DFT results

Q: What does r2SCAN-D4/SMD//B3LYP-D4 give for the aqueous cleavage of the Ge-H bond of GeH(GeH3)2-H (a cluster model of germanium) by NH2O⁻ (3 further explicit waters, etchant at 1 mol/L, associative path) (remark: this method missed its lab check)?
A: The ΔG of the reactant complex vs. separated reactants (25 °C) is 22.3 kJ/mol, the ΔGIM relative to the sum of the isolated reactants (adduct intermediate, T = 25 °C) is 66.7 kJ/mol, the free energy of the second transition state (Ge–H bond breaking with 2 hydrogen transfers) with respect to the isolated reactants at 25 °C is 108.0 kJ/mol and the free energy of the product complex with respect to the isolated reactants at 25 °C is 25.1 kJ/mol.